| Compound | System | Method | Remark | Activation energy Ea (reference: reactants adsorbed separately) [eV] |
|---|---|---|---|---|
| reaction Mo((CH3)3CN)2Cl2* + BH2* → Mo((CH3)3CN)2Cl* + BH2Cl* on Mo(110) | - | r2SCAN+rVV10//rev-vdW-DF2 | the same calculation in rev-vdW-DF2 missed its lab check | 1.02 |
| reaction Ru(CH2CHCH2)2(cod)* + O* → Ru(CH2CHCH2)2* + cyclo[CH(O)CH2CH2CHCHCH2CH2CH]* on Ru(0001) | cod: 1,5-cyclooctadiene | RPBE//rev-vdW-DF2 | only an estimate, as no saddle converged | 1.57 |
| conversion of adsorbed CH2CHCHCH2 and adsorbed oxygen into adsorbed CH2CHCCH2 and adsorbed OH on Rh(111) | - | r2SCAN+rVV10//rev-vdW-DF2 | the same calculation in rev-vdW-DF2 missed its lab check; the slab's lower magnetic state isn't used | 1.50 |